First-principles data

yttrium niobate (C2/m, monoclinic) | TPSS (remark: doubtful: it includes the strain energy of another functional's geometry) | energy relative to the I41/a structure: 67.27 meV/atom